DFT results

Tl2PdCl3Br (space group Amm2) by PET-OMat-S (machine-learned potential) => formation energy -0.95 eV/atom
chalcopyrite CuBS2 by PET-MAD-S 1.6+D3(BJ) (machine-learned potential) => formation energy -0.53 eV/atom
Na3ClF2 (space group P-3m1, #164) by SOGGA11 => formation energy -2.21 eV/atom
W2SiC (space group Imm2, #44) by RPA@r²SCAN => formation energy 0.30 eV/atom